RPBE ΔSCF on r2SCAN+rVV10 geometries run on Mo(110), with half a layer of O in threefold hollows (2×1), surface Mo atom (bonded to 2 O and 10 Mo, and to O of the adsorbate; 1.1 Å below the adsorbate-free surface's top heavy atom) beside the adsorbed product of the step H2O → OH* + H* (H2O dissociates at a bond to H), coverage 0.89 per nm² (remark: the product may have lower forms) finished: Mo 3d5/2 binding energy (referenced to the Fermi level, calibrated to one measured line) = 228.35 eV, ΔBE(Mo 3d5/2) vs. the substrate peak = 0.46 eV